## O vacancy in amorphous Al–Sn–Zn–O with a cation ratio Al:Sn:Zn of 1:2:4, 12 sites able to capture electrons sampled, EF − E_CBM = 0
HSE06 (relaxed in HSE06) results
remark: a learned potential made the glass; not checked against measurements
share of sites whose stable charge is 0: 92 %
share of sites whose stable charge is +2: 8 %